Calculated properties

## ordered Ba0.5Ca0.5MgGa (#164)
DFT (r2SCAN) results
ε_2 at 3 eV excluding the intraband (Drude) term: 11
ε_2 at 5 eV excluding the intraband (Drude) term: 4.2

## RhAgF6 (#2)
hybrid DFT (HSE06) results
theoretical minimum direct band gap: 1.56 eV